Calculated properties

r2SCAN+D4 run on ordered CdS0.75Se0.25 in P-4m2, #115, neutral vacant sulfur site (site 2 of 2), 32-atom cell, from the pure elements finished: defect formation energy = 3.2 eV
vdW-DF2 run on Co13Ni3 in Amm2, #38, neutral vacant nickel site (next to 9 Co and 3 Ni), 32-atom cell, Ni-rich (remark: doubtful: it includes the strain energy of another functional's geometry) finished: defect formation energy = 0.8 eV
rev-vdW-DF2 run on CoAlSi in F-43m, neutral Si vacancy, 24-atom cell, from the pure elements (remark: doubtful: it includes the strain energy of another functional's geometry) finished: defect formation energy = 3.0 eV
DFT (PBEsol) run on Ag2ZnGeTe4 in I-42m, #121, neutral vacant zinc site, 32-atom cell, from the pure elements finished: defect formation energy = 1.3 eV
PET-OMat-S (machine-learned potential) run on CuSeO4 in C2/c, #15, neutral vacant selenium site, 36-atom cell, from the pure elements finished: defect formation energy = 3.5 eV
PET-OMAD-S (machine-learned potential) run on Cd5HgS3Se3 in P3m1, #156, neutral cadmium on the mercury site, 48-atom cell, from the pure elements finished: defect formation energy = -0.8 eV
BEEF-vdW run on MgCdZn2O4 in I-42m, #121, neutral magnesium on the zinc site, 32-atom cell, from the pure elements finished: defect formation energy = -2.5 eV
SevenNet-l3i5 (machine-learned potential) run on Ti3Ta2Nb2Ru7 in Pm, #6, neutral vacant titanium site (site 3 of 3), 28-atom cell, from the pure elements finished: defect formation energy = 2.0 eV
DFT (r2SCAN) run on AuCuSi2 in P2/m, #10, neutral silicon on the gold site, 32-atom cell, from the pure elements finished: defect formation energy = 1.9 eV
DFT (LDA) run on Sr2CaMoN4 in Pmn21, #31, neutral calcium on the strontium site, 32-atom cell, from the pure elements (remark: doubtful: it includes the strain energy of another functional's geometry) finished: defect formation energy = -0.2 eV
r2SCAN+D3(BJ) run on TaSn3S2Se6 in P3m1, #156, neutral selenium on the tin site (site 3 of 3), 48-atom cell, from the pure elements finished: defect formation energy = 2.2 eV
PET-OMat-S (machine-learned potential) run on Ir2Rh9Co in P4/mmm, #123, neutral iridium on the cobalt site, 48-atom cell, from the pure elements (remark: not the ground state) finished: defect formation energy = -0.2 eV